compound	symmetry	system	functional	remark	result
layered hexagonal (held flat) AlN with Gd on 33.3% of the cation sites	-	clamped to the wurtzite phase's (0001) plane at +3% biaxial strain, one quasi-random Al32Gd16N48 cell	GGA-PBEsol	not checked against measurements	cell parameter a 3.455 Å; lattice parameter c 4.757 Å
CoSi₂	Fm-3m, cubic	fluorite-type structure, under a constant hydrostatic pressure of 8 GPa, in tension along [100], other stresses relaxed, stress and strain counted from the hydrostatic state	r²SCAN	run without spin, though a magnetic state lies lower at the highest stress; past the first instability in r2SCAN	length of the most stretched Si–Si bond at 30% tensile strain 3.411 Å; length of the most stretched Si–Si bond at 32.5% tensile strain 3.476 Å; length of the most stretched Si–Si bond at 35% tensile strain 3.542 Å; length of the most stretched Si–Si bond at 37.5% tensile strain 3.608 Å; length of the most stretched Si–Si bond at 40% tensile strain 3.673 Å; length of the most stretched Si–Si bond at 42.5% tensile strain 3.739 Å
monoclinic ZrO₂ of space group P21/c doped with Y (3.12% of cation sites) and Sc (3.12% of cation sites), compensated by vacancies on 1.56% of O sites	-	stress-free, one quasi-random Zr30YScO63 cell	HSE06 on r2SCAN+rVV10 geometries	not checked against measurements	offset of the highest occupied level from that of the polar Pca2_1 phase, aligned at the anions -0.02 eV; E_CBM − E_CBM(polar Pca21 phase), aligned at the anions 0.15 eV
rearranged form of amorphous SiO2 with F	-	one impact of a neutral 35 eV Ar atom, incident along the normal, aimed at a point 0.1 Å from the middle of the widest gap between the top atoms, on a line that passes 1.84 Å from F 0.5 Å below the top and 1.56 Å from O 1.2 Å below the top, slab at 0 K, at the moment of the greatest force on the projectile	r2SCAN molecular dynamics	one trajectory, not a mean; a learned potential made the glass	force experienced by the projectile 26.0 eV/Å; projectile–nearest O distance 1.63 Å; projectile depth d below the host's uppermost atom (d < 0 above it) 3.02 Å
intermediate in the aqueous cleavage of the Si-N bond of Si(OH)3-NH2 (a cluster model of silicon nitride) by HF2⁻	-	3 further explicit waters, etchant at 1 mol/L, associative path; at this point: adduct	B3LYP-D4/C-PCM	-	r(Si–N_leaving) 1.962 Å; interatomic distance between Si and F in the new bond 1.711 Å; angle θ between the newly formed bond and the bond to the leaving group (LG) 176 deg
free-standing (111) slab of polar orthorhombic (Pca21) ZrO₂ with 5 cation layers	-	polar axis c, with 5 H2O taken up on each face per 46 Å² cell	r2SCAN+rVV10	not checked against measurements	effective coordination number in cation layer 1, counted from the positively polarized surface 6.3; effective coordination number in cation layer 2, counted from the positively polarized surface 6.4; effective coordination number in cation layer 3, counted from the positively polarized surface 6.5; effective coordination number in cation layer 4, counted from the positively polarized surface 6.5; effective coordination number in cation layer 5, counted from the positively polarized surface 6.5
electron-impact fragmentation of CH₂CN gas into the cation CHCN⁺ and the atomic anion H⁻	-	parent molecule: cyanomethyl radical	B2GP-PLYP-D3(BJ)//ωB97X-D3(BJ)	not checked against measurements; spin-contaminated	thermochemical threshold at 0 K 14.61 eV
entrance complex for the Rh(PF₃)₂ + HCl abstraction channel of the gas-phase H + RhCl(PF₃)₂ reaction	-	doublet	ωB97X-D3(BJ)	-	relative entropy at 298 K and 1 bar (vs. separated reactants) -92.4 J/(mol K); Rh–H bond length (additional bond between the reactants) 1.56 Å; MBO(Rh–H) for the additional bond between reactants 1 and 2 0.80; Hirshfeld charge of the first reactant fragment 0.06 e; Nα − Nβ on the first reactant fragment 1.01
Si₃H₈(ads) → SiH₃SiHSiH₃(ads) + H(ads) on Ni-terminated δ-Ni₂Si(100) (axes b < a < c)	-	-	RPBE//rev-vdW-DF2	an adsorbate has partly split; the barrier may be too low, as DFT didn't follow the whole path; it probably has a faster way to split	ETS − EIS, with the adsorbed reactant as initial state 0.29 eV
P on S's site in free-standing monolayer MoSSe (Janus 2H)	-	-	r2SCAN+rVV10 + spin-orbit coupling	such values missed their lab check	(0/+) defect level above the top of the valence band -0.33 eV; (0/+) defect level below the bottom of the conduction band 1.93 eV; (+1/0) charge transition level relative to the vacuum level -6.15 eV; (-/0) defect level above the top of the valence band 0.65 eV; (-/0) defect level below the bottom of the conduction band 0.95 eV; (0/-1) charge transition level relative to the vacuum level -5.16 eV
first transition state in the aqueous oxidation of the Si-Si bond of Si(OH)3-SiH3 (a cluster model of silicon) by H2O2	-	6 further explicit waters, etchant at 1 mol/L, multistep oxidation; at this point: Si-O forms and H transfer	B3LYP-D4/C-PCM	-	Si–Si distance to the leaving group 2.359 Å; imaginary frequency magnitude 171 cm⁻¹; forming Si–O bond distance 2.065 Å; attack angle relative to the bond to the leaving group 80 deg
GaN	-	molybdenum interstitial defect	HSE06	a lower state may be missing; this method missed its lab check on levels	300 K emission peak width (FWHM) for capture of a CBM electron by the +3 charge state 0.51 eV